First-principles data

When Zr2Cu2As3 (R-3m) is calculated with r²SCAN, the density is 7.02 g/cm³, the energy above competing phases is 26 meV/atom, the cohesive energy is 4.74 eV/atom and the states at Fermi level is 0.36 per eV per atom.
When Ba3In4O9 (R32) is calculated with r²SCAN, averaged at 300 K, over all directions, the mean hole mass is 2.48 mₑ.
When a CaRh3Ga2(11-21) slab (P6/mmm) is calculated with GGA-PBEsol, the surface energy is 1.58 J/m².
When KGa3F8 (P4/nmm) is calculated with r²SCAN+rVV10, the formation energy is -2.79 eV per atom.
We ran HSEsol on ZnNi(CN)4 (P42/mcm) and found that its calculated least direct gap is 5.34 eV, its density is 2.13 g/cm³ and its energy above competing phases is 265 meV/atom.
We ran r²SCAN on Ta5Nb2Te (Pmmm) and found that its magnetic moment is 0.00 μB per atom.
When La4Ni3O12 (C2/m) is calculated with r²SCAN, the calculated least direct gap is 1.08 eV.
When W2Ni3Si Laves phase is calculated with r²SCAN, the shear modulus is 160 GPa and the Young's modulus is 406 GPa.